Relaxed structures from a DFT study of CH4 adsorbed on hydroxylated tetragonal SrTiO3(001), SrO-ended, with 3.3 OH that bridge two Sr and 3.3 lattice OH per nm²

They can include metastable forms and reference structures, such as a clean host or a free molecule. Learned potentials proposed many of the starting structures, and made any amorphous part.

A slab (CH20O64Sr24Ti16), relaxed in r2SCAN+rVV10 with the first 52 atoms held:
125
Lattice="11.0046 0 0 0 11.0046 0 0 0 30" pbc="T T F"
H 7.202 3.811 5.001
H 1.052 4.454 5.002
H 1.699 9.312 5
H 6.559 9.95 5.001
O 7.132 3.881 5.954
O 1.125 4.382 5.954
O 1.627 9.383 5.953
O 6.628 9.88 5.954
H 8.071 2.937 6.75
H 2.567 8.441 6.75
H 5.689 10.823 6.749
H 0.185 5.322 6.752
O 5.189 0.32 7.47
O 8.568 2.433 7.471
O 10.689 5.822 7.472
O 3.065 7.939 7.47
Sr 2.659 0.046 7.571
O 10.838 0.168 7.592
O 2.918 2.586 7.591
Sr 0.096 2.71 7.569
Sr 5.461 2.849 7.569
Sr 2.797 5.41 7.571
Sr 8.16 5.549 7.572
O 5.336 5.67 7.591
O 8.421 8.091 7.593
Sr 5.598 8.211 7.57
Sr 10.963 8.352 7.569
Sr 8.299 10.91 7.571
O 6.912 4.096 9.231
O 1.341 4.164 9.23
O 1.41 9.598 9.231
O 6.843 9.667 9.232
Ti 10.989 0.018 9.427
O 6.875 1.38 9.446
Ti 2.769 2.735 9.428
O 9.629 4.127 9.438
Ti 5.487 5.519 9.428
O 1.373 6.882 9.445
Ti 8.273 8.237 9.431
O 4.128 9.629 9.438
Ti 5.491 0.014 9.511
O 1.373 1.379 9.488
Ti 8.268 2.739 9.513
O 4.128 4.127 9.488
Ti 10.993 5.516 9.513
O 6.875 6.882 9.488
Ti 2.765 8.243 9.513
O 9.63 9.63 9.49
O 4.135 1.363 9.721
O 9.615 1.387 9.721
O 4.112 6.889 9.72
O 9.636 6.866 9.723
Sr 2.7 0.038 11.431
Sr 0.051 2.715 11.431
Sr 5.468 2.803 11.43
O 2.591 2.911 11.428
O 8.11 2.91 11.432
O 0.143 5.347 11.431
O 5.662 5.348 11.429
Sr 2.785 5.453 11.431
Sr 8.203 5.54 11.433
Sr 5.554 8.218 11.429
Sr 10.969 8.307 11.434
O 2.605 8.414 11.431
O 8.096 8.414 11.434
O 0.156 10.849 11.433
O 5.648 10.848 11.432
Sr 8.289 10.954 11.435
O 4.136 1.366 13.138
O 9.622 1.391 13.144
O 4.119 6.894 13.14
O 9.638 6.868 13.145
Ti 5.491 0.014 13.35
Ti 10.987 0.018 13.436
O 1.377 1.378 13.374
O 6.88 1.378 13.405
Ti 2.769 2.737 13.43
Ti 8.264 2.736 13.35
O 4.126 4.129 13.36
O 9.628 4.13 13.441
Ti 5.484 5.518 13.43
Ti 10.991 5.517 13.35
O 1.375 6.879 13.405
O 6.878 6.879 13.377
Ti 2.76 8.24 13.35
Ti 8.27 8.239 13.438
O 4.126 9.632 13.441
O 9.628 9.632 13.378
O 6.913 4.094 13.629
O 1.339 4.163 13.629
O 1.409 9.596 13.634
O 6.843 9.666 13.636
Sr 2.674 0.062 15.28
O 10.842 0.167 15.275
O 2.924 2.6 15.268
Sr 0.086 2.705 15.287
Sr 5.467 2.862 15.298
Sr 2.785 5.395 15.298
Sr 8.167 5.552 15.288
O 5.328 5.656 15.269
O 8.421 8.093 15.277
Sr 5.577 8.193 15.279
Sr 10.971 8.363 15.311
Sr 8.287 10.894 15.318
O 5.203 0.345 15.386
O 8.556 2.419 15.395
O 10.702 5.836 15.395
O 3.048 7.914 15.387
H 8.072 2.934 16.116
H 0.182 5.322 16.116
H 2.58 8.445 16.109
H 5.667 10.815 16.108
O 7.146 3.892 16.913
O 1.107 4.364 16.914
O 1.686 9.416 16.905
O 6.554 9.841 16.904
H 10.336 10.28 17.608
H 8.964 9.11 17.667
H 7.216 3.827 17.866
H 1.036 4.431 17.867
H 1.744 9.335 17.858
H 6.502 9.921 17.857
C 9.625 9.756 18.251
H 9.012 10.477 18.792
H 10.183 9.155 18.968

A slab (CH20O64Sr24Ti16), relaxed in r2SCAN+rVV10 with the first 52 atoms held:
125
Lattice="11.0046 0 0 0 11.0046 0 0 0 30" pbc="T T F"
H 7.202 3.811 5.001
H 1.052 4.454 5.002
H 1.699 9.312 5
H 6.559 9.95 5.001
O 7.132 3.881 5.954
O 1.125 4.382 5.954
O 1.627 9.383 5.953
O 6.628 9.88 5.954
H 8.071 2.937 6.75
H 2.567 8.441 6.75
H 5.689 10.823 6.749
H 0.185 5.322 6.752
O 5.189 0.32 7.47
O 8.568 2.433 7.471
O 10.689 5.822 7.472
O 3.065 7.939 7.47
Sr 2.659 0.046 7.571
O 10.838 0.168 7.592
O 2.918 2.586 7.591
Sr 0.096 2.71 7.569
Sr 5.461 2.849 7.569
Sr 2.797 5.41 7.571
Sr 8.16 5.549 7.572
O 5.336 5.67 7.591
O 8.421 8.091 7.593
Sr 5.598 8.211 7.57
Sr 10.963 8.352 7.569
Sr 8.299 10.91 7.571
O 6.912 4.096 9.231
O 1.341 4.164 9.23
O 1.41 9.598 9.231
O 6.843 9.667 9.232
Ti 10.989 0.018 9.427
O 6.875 1.38 9.446
Ti 2.769 2.735 9.428
O 9.629 4.127 9.438
Ti 5.487 5.519 9.428
O 1.373 6.882 9.445
Ti 8.273 8.237 9.431
O 4.128 9.629 9.438
Ti 5.491 0.014 9.511
O 1.373 1.379 9.488
Ti 8.268 2.739 9.513
O 4.128 4.127 9.488
Ti 10.993 5.516 9.513
O 6.875 6.882 9.488
Ti 2.765 8.243 9.513
O 9.63 9.63 9.49
O 4.135 1.363 9.721
O 9.615 1.387 9.721
O 4.112 6.889 9.72
O 9.636 6.866 9.723
Sr 2.7 0.038 11.431
Sr 0.052 2.716 11.43
Sr 5.467 2.803 11.43
O 2.594 2.912 11.428
O 8.106 2.91 11.431
O 0.146 5.349 11.432
O 5.659 5.35 11.433
Sr 2.788 5.452 11.433
Sr 8.202 5.54 11.435
Sr 5.553 8.216 11.431
Sr 10.968 8.306 11.432
O 2.605 8.409 11.432
O 8.095 8.412 11.435
O 0.158 10.848 11.428
O 5.65 10.849 11.432
Sr 8.288 10.954 11.434
O 4.138 1.367 13.139
O 9.622 1.393 13.138
O 4.118 6.894 13.15
O 9.641 6.871 13.147
Ti 2.76 8.241 13.348
Ti 5.489 0.014 13.351
Ti 10.987 0.018 13.429
O 1.379 1.377 13.366
O 6.88 1.377 13.412
Ti 2.768 2.735 13.432
Ti 8.265 2.733 13.35
O 4.126 4.129 13.367
O 9.627 4.131 13.434
Ti 5.487 5.515 13.435
Ti 10.989 5.514 13.35
O 1.377 6.878 13.416
O 6.88 6.878 13.381
Ti 8.268 8.242 13.44
O 4.125 9.632 13.436
O 9.626 9.634 13.373
O 6.912 4.094 13.633
O 1.34 4.162 13.63
O 1.409 9.595 13.626
O 6.843 9.665 13.639
Sr 2.661 0.049 15.285
O 10.851 0.169 15.262
O 2.918 2.59 15.269
Sr 0.091 2.705 15.29
Sr 5.462 2.855 15.298
Sr 2.788 5.403 15.295
Sr 8.164 5.551 15.294
O 5.33 5.659 15.274
O 8.426 8.099 15.278
Sr 5.578 8.195 15.284
Sr 10.967 8.35 15.292
Sr 8.293 10.895 15.325
O 5.195 0.335 15.388
O 8.564 2.422 15.392
O 10.696 5.825 15.395
O 3.047 7.935 15.399
H 8.074 2.929 16.115
H 0.184 5.317 16.116
H 2.556 8.448 16.115
H 5.672 10.808 16.104
O 7.143 3.878 16.914
O 1.118 4.369 16.913
O 1.617 9.407 16.919
O 6.564 9.84 16.913
H 10.473 10.881 17.703
H 7.209 3.817 17.868
H 1.047 4.436 17.866
H 1.708 9.311 17.868
H 6.462 9.959 17.858
H 9.112 0.967 18.093
H 8.877 10.205 18.151
C 9.588 0.011 18.326
H 9.867 0.009 19.378

A slab (CH20O64Sr24Ti16), relaxed in r2SCAN+rVV10 with the first 52 atoms held:
125
Lattice="11.0046 0 0 0 11.0046 0 0 0 30" pbc="T T F"
H 7.202 3.811 5.001
H 1.052 4.454 5.002
H 1.699 9.312 5
H 6.559 9.95 5.001
O 7.132 3.881 5.954
O 1.125 4.382 5.954
O 1.627 9.383 5.953
O 6.628 9.88 5.954
H 8.071 2.937 6.75
H 2.567 8.441 6.75
H 5.689 10.823 6.749
H 0.185 5.322 6.752
O 5.189 0.32 7.47
O 8.568 2.433 7.471
O 10.689 5.822 7.472
O 3.065 7.939 7.47
Sr 2.659 0.046 7.571
O 10.838 0.168 7.592
O 2.918 2.586 7.591
Sr 0.096 2.71 7.569
Sr 5.461 2.849 7.569
Sr 2.797 5.41 7.571
Sr 8.16 5.549 7.572
O 5.336 5.67 7.591
O 8.421 8.091 7.593
Sr 5.598 8.211 7.57
Sr 10.963 8.352 7.569
Sr 8.299 10.91 7.571
O 6.912 4.096 9.231
O 1.341 4.164 9.23
O 1.41 9.598 9.231
O 6.843 9.667 9.232
Ti 10.989 0.018 9.427
O 6.875 1.38 9.446
Ti 2.769 2.735 9.428
O 9.629 4.127 9.438
Ti 5.487 5.519 9.428
O 1.373 6.882 9.445
Ti 8.273 8.237 9.431
O 4.128 9.629 9.438
Ti 5.491 0.014 9.511
O 1.373 1.379 9.488
Ti 8.268 2.739 9.513
O 4.128 4.127 9.488
Ti 10.993 5.516 9.513
O 6.875 6.882 9.488
Ti 2.765 8.243 9.513
O 9.63 9.63 9.49
O 4.135 1.363 9.721
O 9.615 1.387 9.721
O 4.112 6.889 9.72
O 9.636 6.866 9.723
Sr 2.7 0.04 11.432
Sr 0.052 2.716 11.433
Sr 5.465 2.803 11.433
O 2.595 2.911 11.432
O 8.102 2.906 11.431
O 5.656 5.348 11.432
O 0.153 5.351 11.432
Sr 2.789 5.452 11.433
Sr 8.201 5.54 11.433
Sr 5.553 8.217 11.432
Sr 10.969 8.306 11.431
O 2.603 8.407 11.432
O 8.094 8.412 11.43
O 0.159 10.85 11.428
O 5.651 10.854 11.432
Sr 8.288 10.954 11.431
O 4.136 1.366 13.147
O 9.616 1.387 13.139
O 4.114 6.891 13.15
O 9.641 6.869 13.141
Ti 5.489 0.014 13.349
Ti 8.267 2.739 13.349
Ti 2.762 8.243 13.348
Ti 10.988 0.02 13.429
O 1.373 1.38 13.373
O 6.876 1.38 13.422
Ti 2.765 2.738 13.439
O 4.127 4.128 13.378
O 9.629 4.129 13.42
Ti 5.489 5.52 13.436
Ti 10.989 5.513 13.351
O 1.377 6.881 13.427
O 6.878 6.88 13.371
Ti 8.271 8.239 13.434
O 4.128 9.63 13.425
O 9.629 9.629 13.367
O 6.912 4.095 13.631
O 1.34 4.163 13.638
O 1.411 9.598 13.625
O 6.846 9.667 13.632
Sr 2.659 0.042 15.291
O 10.84 0.157 15.264
O 2.911 2.583 15.276
Sr 0.101 2.71 15.319
Sr 5.457 2.846 15.295
Sr 2.803 5.42 15.289
Sr 8.156 5.546 15.296
O 5.343 5.672 15.275
O 8.42 8.09 15.271
Sr 5.598 8.216 15.293
Sr 10.961 8.35 15.289
Sr 8.298 10.912 15.296
O 5.188 0.317 15.394
O 8.571 2.439 15.385
O 10.681 5.817 15.391
O 3.064 7.952 15.399
H 8.073 2.935 16.111
H 0.194 5.329 16.109
H 2.56 8.449 16.117
H 5.688 10.824 16.116
O 7.136 3.867 16.916
O 1.149 4.414 16.917
O 1.607 9.395 16.919
O 6.632 9.883 16.913
H 10.726 0.65 17.667
H 7.198 3.806 17.87
H 1.06 4.526 17.864
H 1.693 9.313 17.87
H 6.566 9.951 17.866
H 9.456 1.857 18.024
C 10.423 1.459 18.336
H 0.162 2.258 18.308
H 10.348 1.087 19.356

A slab (CH20O64Sr24Ti16), relaxed in r2SCAN+rVV10 with the first 52 atoms held:
125
Lattice="11.0046 0 0 0 11.0046 0 0 0 30" pbc="T T F"
H 7.202 3.811 5.001
H 1.052 4.454 5.002
H 1.699 9.312 5
H 6.559 9.95 5.001
O 7.132 3.881 5.954
O 1.125 4.382 5.954
O 1.627 9.383 5.953
O 6.628 9.88 5.954
H 8.071 2.937 6.75
H 2.567 8.441 6.75
H 5.689 10.823 6.749
H 0.185 5.322 6.752
O 5.189 0.32 7.47
O 8.568 2.433 7.471
O 10.689 5.822 7.472
O 3.065 7.939 7.47
Sr 2.659 0.046 7.571
O 10.838 0.168 7.592
O 2.918 2.586 7.591
Sr 0.096 2.71 7.569
Sr 5.461 2.849 7.569
Sr 2.797 5.41 7.571
Sr 8.16 5.549 7.572
O 5.336 5.67 7.591
O 8.421 8.091 7.593
Sr 5.598 8.211 7.57
Sr 10.963 8.352 7.569
Sr 8.299 10.91 7.571
O 6.912 4.096 9.231
O 1.341 4.164 9.23
O 1.41 9.598 9.231
O 6.843 9.667 9.232
Ti 10.989 0.018 9.427
O 6.875 1.38 9.446
Ti 2.769 2.735 9.428
O 9.629 4.127 9.438
Ti 5.487 5.519 9.428
O 1.373 6.882 9.445
Ti 8.273 8.237 9.431
O 4.128 9.629 9.438
Ti 5.491 0.014 9.511
O 1.373 1.379 9.488
Ti 8.268 2.739 9.513
O 4.128 4.127 9.488
Ti 10.993 5.516 9.513
O 6.875 6.882 9.488
Ti 2.765 8.243 9.513
O 9.63 9.63 9.49
O 4.135 1.363 9.721
O 9.615 1.387 9.721
O 4.112 6.889 9.72
O 9.636 6.866 9.723
Sr 2.701 0.039 11.432
Sr 0.052 2.716 11.431
Sr 5.465 2.804 11.431
O 2.595 2.91 11.431
O 8.104 2.908 11.43
O 5.657 5.35 11.432
O 0.151 5.351 11.432
Sr 2.789 5.452 11.433
Sr 8.2 5.54 11.433
Sr 5.553 8.216 11.431
Sr 10.969 8.306 11.431
O 2.603 8.409 11.432
O 8.095 8.412 11.432
O 0.159 10.849 11.43
O 5.65 10.851 11.432
Sr 8.288 10.954 11.432
O 4.138 1.367 13.145
O 9.62 1.39 13.14
O 4.116 6.893 13.148
O 9.641 6.87 13.144
Ti 5.489 0.013 13.349
Ti 8.264 2.738 13.349
Ti 2.761 8.241 13.35
Ti 10.988 0.018 13.428
O 1.377 1.377 13.372
O 6.878 1.378 13.416
Ti 2.767 2.737 13.436
O 4.126 4.13 13.373
O 9.629 4.131 13.424
Ti 5.485 5.521 13.437
Ti 10.989 5.514 13.35
O 1.377 6.879 13.423
O 6.878 6.881 13.376
Ti 8.27 8.24 13.437
O 4.128 9.632 13.431
O 9.629 9.632 13.37
O 6.911 4.096 13.629
O 1.34 4.162 13.634
O 1.411 9.596 13.628
O 6.845 9.667 13.634
Sr 2.659 0.045 15.29
O 10.844 0.161 15.267
O 2.918 2.588 15.273
Sr 0.09 2.705 15.298
Sr 5.461 2.849 15.295
Sr 2.791 5.409 15.296
Sr 8.159 5.548 15.294
O 5.337 5.668 15.275
O 8.421 8.091 15.274
Sr 5.594 8.213 15.294
Sr 10.963 8.351 15.292
Sr 8.297 10.912 15.303
O 5.192 0.322 15.395
O 8.563 2.439 15.38
O 10.69 5.822 15.394
O 3.061 7.941 15.399
H 8.07 2.935 16.109
H 0.18 5.32 16.117
H 2.562 8.445 16.117
H 5.686 10.827 16.119
O 7.14 3.873 16.916
O 1.117 4.372 16.914
O 1.616 9.394 16.917
O 6.627 9.881 16.917
H 10.281 0.666 17.567
H 7.217 3.787 17.867
H 1.056 4.432 17.869
H 1.696 9.315 17.869
H 6.563 9.932 17.872
H 8.635 0.923 18.225
H 9.773 2.277 18.166
C 9.687 1.2 18.313
H 10.041 0.941 19.309
